Simulation summary

Compound & Symmetry & System & Theory & Remark & Result \\
\hline
WFe2Ni5 & I4/mmm & - & rev-vdW-DF2 & doubtful: it includes the strain energy of another functional's geometry & E_form 0.0 eV atom⁻¹ \\
BiVCl6 & R-3 & +2% uniaxial strain along [0001] & hybrid DFT (HSE06) & - & maximum local spin moment 1.880 μB \\